DFT results

Mn2CuBe7Al2 in R-3m, #166
functional: r²SCAN
bulk modulus: 118 GPa

Y5V2O12 in P-1, #2
functional: r²SCAN+U
bulk modulus: 159 GPa

double perovskite neodymium magnesium titanate
functional: r²SCAN
bulk modulus: 167 GPa

Hf10MnSb5 in I422, #97
functional: r²SCAN
bulk modulus: 125 GPa

NbV2Si in P4_2/mmc, #131
functional: r²SCAN
bulk modulus: 198 GPa

TaV2O6 in Pc, #7
functional: r²SCAN+U
bulk modulus: 223 GPa

FeGaAl in I4mm
functional: r²SCAN
bulk modulus: 123 GPa

Hf7VPd8InSn7 in F-43m, #216
functional: r²SCAN
bulk modulus: 129 GPa